* hexagonal Sc-Co compound ScCo₂ in P6₃/mmc: DFT (r2SCAN) unscreened plasma energy of free electrons 3.47 eV, least unscreened plasma energy over polarisations 3.32 eV, lowest plasmon 9.38 eV, plasmonic quality −ε1/ε2 at 633 nm 0.12, sunlight absorbed by an opaque piece 38 %, daylight through a 10 nm film 18 %
* orthorhombic Bi2 S2 Se1 in Immm: r²SCAN+rVV10 field gradient Vzz (Bi) 14.4 ×10²¹ V/m², field gradient's asymmetry (Bi) 0.01, quadrupole coupling size (Bi) 147 MHz, highest NQR line (Bi) 24.5 MHz, field gradient Vzz (Se) -27.1 ×10²¹ V/m², field gradient's asymmetry (Se) 0.11
* monoclinic La-Au-Al compound La₃Au₃Al in C2/m: DFT (r2SCAN) states at the Fermi level per eV per atom of its element (La 5d) 1.15, states at the Fermi level per eV per atom of its element (La 4f) 0.12, states at the Fermi level per eV per atom of its element (Au 5d) 0.073, states at the Fermi level per eV per atom of its element (Al 3p) 0.78
* tetragonal gold tin telluride (AuSn₃Te₂) in I4/mmm: r²SCAN+rVV10 volume 27.9 Å³/atom
* monoclinic Al1 P1 Se4 in C2/c: r²SCAN+rVV10 bulk over shear modulus 1.96, longitudinal sound speed 2.57 km/s, transverse sound speed 1.41 km/s, mean sound speed 1.58 km/s, Debye temperature 154 K, minimum lattice thermal conductivity 0.33 W/(m K)
* orthorhombic yttrium palladium antimonide (Y₅PdSb₂) in Pnma: r²SCAN+rVV10 field gradient Vzz (Pd) 9.86 ×10²¹ V/m², field gradient's asymmetry (Pd) 0.30, quadrupole coupling size (Pd) 157 MHz, highest NQR line (Pd) 46.4 MHz, field gradient Vzz (Sb) -5.67 ×10²¹ V/m², field gradient's asymmetry (Sb) 0.86
* SrZrSe3 in Pnma: r²SCAN+rVV10 mean Bader basin volume (Sr) 19.2 Å³, mean Bader basin volume (Zr) 13.4 Å³, mean Bader basin volume (Se) 32.0 Å³
* monoclinic strontium indium neptunium bromide (SrIn₂NpBr₈) in P2/m: r²SCAN+U formation energy -1.50 eV/atom
* rhombohedral barium palladium oxide (BaPd₄O₈) in R-3m: DFT (r2SCAN) bulk over shear modulus 2.47, longitudinal sound speed 4.81 km/s, transverse sound speed 2.47 km/s, mean sound speed 2.77 km/s, Debye temperature 325 K, minimum lattice thermal conductivity 0.84 W/(m K)
* Na5Np3O12 in P-62m: r²SCAN+U magnetic moment 0.05 μB/atom
* trigonal silver copper neptunium chloride (AgCuNpCl₆) in P-31c: r²SCAN+U+rVV10 site moments (Np) 2.89 μB
* tetragonal Sc-Pt-Ga compound ScPt₅Ga in P4/mmm: DFT (r2SCAN) bulk modulus 199 GPa
* monoclinic sodium lanthanum scandium selenide (Na₃La₂ScSe₆) in C2/m: hybrid DFT (HSE06) computed least direct gap 2.95 eV, computed band gap with spin-orbit coupling 2.53 eV, computed least direct gap with spin-orbit coupling 2.93 eV
* monoclinic yttrium manganese carbide (Y₂Mn₂C₃) in C2/m: DFT (r2SCAN) shear modulus 76.2 GPa, Young's modulus 193 GPa, Poisson ratio 0.26, density 5.74 g/cm³, hydrostatic bulk modulus 134 GPa, universal anisotropy index 0.64
* Sr2B2O5 in Immm: r²SCAN shifted to the HSE06 gap onset of direct absorption at 1 per μm 6.31 eV, computed onset above band gap 1.55 eV, onset of direct absorption at 10 per μm 7.19 eV, direct absorption at 589 nm 0.00 per μm, efficiency of an ideal solar cell 0.5 μm thick by direct absorption 0.0 %
* monoclinic Mg-Rh-Al compound Mg₂Rh₃Al₅ in C2/c: DFT (r2SCAN) plasma frequency 3.13 eV, rms Fermi velocity 4.09 ×10⁵ m/s, resistivity times mean free path 23.5 ×10⁻¹⁶ Ω m², lowest plasma frequency 2.60 eV, highest plasma frequency 3.69 eV, resistivity times mean free path along best axis 18.7 ×10⁻¹⁶ Ω m²